First-principles data

| Compound | Symmetry | System | Method | Volume [Å³/atom] |
|---|---|---|---|---|
| Al4C2Ge | R3m | at 4 GPa | LDA | 13.4 |